First-principles data

an O vacancy near the interface of amorphous HfO2 on amorphous InGa3Zn2O8, 2.6 Å into the amorphous InGa3Zn2O8 from interface 2, total charge 0, reaction: the O vacancy + H2 → 2 H on its cations
functional: HISS
remark: one path at one site in one model; the H2 is bound to the site; not checked against measurements
energy of the initial state relative to the neutral site alone and H2 in the gas: 1.01 eV
energy of the transition state relative to the neutral site alone and H2 in the gas: 1.46 eV
energy of the final state relative to the neutral site alone and H2 in the gas: 0.11 eV

reaction RuCl* → Ru* + Cl* on Ru/Si-terminated CsCl-type RuSi(110)
functional: harmonic transition-state theory on r²SCAN+rVV10//rev-vdW-DF2
remark: the same calculation in rev-vdW-DF2 missed its lab check on barriers
log10 of the forward rate constant in s⁻¹ (200 °C): 4.7
log10 of the forward rate constant in s⁻¹ (300 °C): 6.1
log10 of the forward rate constant in s⁻¹ (400 °C): 7.0
log10 of the backward rate constant in s⁻¹ (300 °C, per site at unit coverages): 12.0

the gas-phase reaction [YF3]2 → 2 YF3
functional: a collision-limit estimate on r²SCAN-D4//PBE0-D3(BJ)
remark: not checked against measurements
log10 of an upper bound on the high-pressure rate constant in s⁻¹ (200 °C): -9.3
log10 of an upper bound on the high-pressure rate constant in s⁻¹ (300 °C): -4.5
log10 of an upper bound on the high-pressure rate constant in s⁻¹ (400 °C): -1.1

Si (No. 227), Si PKA, primary knock-on atom with 4 bonds to Si, given 14.3 eV of kinetic energy along [0.83 -0.98 -1], 5° from head-on with a bonded neighbor, aimed 0.2 Å wide of the Si atom 2.4 Å ahead, one 144-atom simulation at 0 K
functional: r²SCAN
remark: not checked against measurements
potential energy over the perfect crystal's (at the trajectory's highest frame): 11.28 eV